r2SCAN gives InPdCa (space group P-62m) an elastic shear modulus of 22.1 GPa, a Young's modulus E of 59.8 GPa, a Poisson's ratio of 0.35, a crystal density of 6.42 g/cm³, a B of 68.4 GPa and a Ranganathan–Ostoja-Starzewski anisotropy index of 1.3.
r2SCAN+rVV10 predicts that antiperovskite La3AlN (space group Pm-3m) has an elastic shear modulus of 46.5 GPa, a Young's modulus E of 115 GPa, a Poisson's ratio of 0.23, a crystal density of 5.79 g/cm³, a B of 70.8 GPa and a Ranganathan–Ostoja-Starzewski anisotropy index of 0.06.
r2SCAN gives CuNi₃Y₂Ge₄ (space group P-4m2) an elastic shear modulus of 58.9 GPa, a Young's modulus E of 153 GPa, a Poisson's ratio of 0.30, a crystal density of 7.37 g/cm³, a B of 129 GPa and a Ranganathan–Ostoja-Starzewski anisotropy index of 0.32.
r2SCAN gives In₂AuSc (space group I4/mmm) an elastic shear modulus of 31.8 GPa, a Young's modulus E of 84.4 GPa, a Poisson's ratio of 0.33, a crystal density of 9.32 g/cm³, a B of 81.6 GPa and a Ranganathan–Ostoja-Starzewski anisotropy index of 0.75.
r2SCAN gives CoPt2Sn4 (space group R-3m) an elastic shear modulus of 40.6 GPa, a Young's modulus E of 108 GPa, a Poisson's ratio of 0.33, a crystal density of 10.7 g/cm³, a B of 106 GPa and a Ranganathan–Ostoja-Starzewski anisotropy index of 0.36.
r2SCAN predicts that Ba3Pt2Au (space group Cmmm) has an elastic shear modulus of 18.0 GPa, a Young's modulus E of 47.8 GPa, a Poisson's ratio of 0.33, a crystal density of 9.53 g/cm³, a B of 46.0 GPa and a Ranganathan–Ostoja-Starzewski anisotropy index of 0.20.
r2SCAN predicts that MgHfO₃ (magnesium hafnate) (space group R3c) has an elastic shear modulus of 98.1 GPa, a Young's modulus E of 247 GPa, a Poisson's ratio of 0.26, a crystal density of 7.33 g/cm³, a B of 171 GPa and a Ranganathan–Ostoja-Starzewski anisotropy index of 0.04.
r2SCAN predicts that AlZn₂Ti₅ (space group I4/mmm) has an elastic shear modulus of 66.2 GPa, a Young's modulus E of 166 GPa, a Poisson's ratio of 0.26, a crystal density of 5.13 g/cm³, a B of 114 GPa and a Ranganathan–Ostoja-Starzewski anisotropy index of 1.3.
r2SCAN gives Cu₂Ni₇Ca₃ (space group R-3m) an elastic shear modulus of 50.2 GPa, a Young's modulus E of 131 GPa, a Poisson's ratio of 0.31, a crystal density of 6.34 g/cm³, a B of 112 GPa and a Ranganathan–Ostoja-Starzewski anisotropy index of 0.21.
r2SCAN+rVV10 gives C₈H₆CrO₄ (space group P-1) an elastic shear modulus of 4.7 GPa, a Young's modulus E of 12.4 GPa, a Poisson's ratio of 0.31, a crystal density of 1.75 g/cm³, a B of 11.0 GPa and a Ranganathan–Ostoja-Starzewski anisotropy index of 2.6.
r2SCAN gives PbNi₂Er₂ (space group Cmmm) an elastic shear modulus of 31.3 GPa, a Young's modulus E of 83.6 GPa, a Poisson's ratio of 0.34, a crystal density of 10.9 g/cm³, a B of 85.3 GPa and a Ranganathan–Ostoja-Starzewski anisotropy index of 1.8.
r2SCAN predicts that Pd₁₃Ge₂ (space group P-1) has an elastic shear modulus of 32.8 GPa, a Young's modulus E of 92.2 GPa, a Poisson's ratio of 0.41, a crystal density of 11.3 g/cm³, a B of 166 GPa and a Ranganathan–Ostoja-Starzewski anisotropy index of 6.5.